First-principles data

PET-OMat-S (machine-learned potential) predicts that rhombohedral K3RbBeP2 (space group R3m) has an isotropic aggregate VS of 2.099 km/s and a Debye temperature from elastic constants of 215.5 K.
EAM (force field) predicts that monoclinic AgAu2Cu2 (space group C2/m) (remark: doubtful: it relaxed to a cell whose proportions differ from the given one's by over 8%) has an isotropic aggregate VS of 1.552 km/s and a Debye temperature from elastic constants of 211.5 K.